First-principles data

[DFT (r2SCAN)] tetragonal Mg2Pd2In (space group #127): magnetic moment per atom = 0.00 μB/atom
[DFT (r2SCAN)] MoRhB (space group Pnma): magnetic moment per atom = 0.00 μB/atom
[r²SCAN+rVV10] trigonal Ca2GaAlSi2 (space group #156): magnetic moment per atom = 0.00 μB/atom
[DFT (r2SCAN)] tetragonal Na2CuNbS4 (space group #111): magnetic moment per atom = 0.00 μB/atom
[DFT (r2SCAN)] orthorhombic Zn2GaO2(BO3) (space group #55): magnetic moment per atom = 0.00 μB/atom
[DFT (r2SCAN)] hexagonal AlB (space group #194): magnetic moment per atom = 0.00 μB/atom
[r²SCAN+rVV10] orthorhombic CdSb (space group #61): magnetic moment per atom = 0.00 μB/atom
[DFT (r2SCAN)] orthorhombic ThPtCd (space group #62): magnetic moment per atom = 0.00 μB/atom
[DFT (r2SCAN)] Rh3SnH (space group Pm-3m): magnetic moment per atom = 0.00 μB/atom
[r²SCAN+rVV10] BiBr2Cl (space group C2/m): magnetic moment per atom = 0.00 μB/atom
[DFT (r2SCAN)] tetragonal PtCdIn (space group #131): magnetic moment per atom = 0.00 μB/atom
[DFT (r2SCAN)] Ca2SbO3(OH)3 (space group P31m): magnetic moment per atom = 0.00 μB/atom
[r²SCAN+rVV10] tetragonal Cs2SrHgBr6 (space group #87): magnetic moment per atom = 0.00 μB/atom
[DFT (r2SCAN)] cubic Na2TlAs (space group #225): magnetic moment per atom = 0.00 μB/atom
[r²SCAN+rVV10] triclinic RbAlGe2Te6 (space group #1): magnetic moment per atom = 0.00 μB/atom
[DFT (r2SCAN)] orthorhombic BaCdO2 (space group #63): magnetic moment per atom = 0.00 μB/atom